Within HISS, cubic Cd1 Zr3 (Pm3̄m) is found to have a volume of 22.2 Å³ per atom.
Within PBEsol, trigonal O6 Pt1 Sr1 W1 (P312) is found to have a static dielectric constant of 14.0.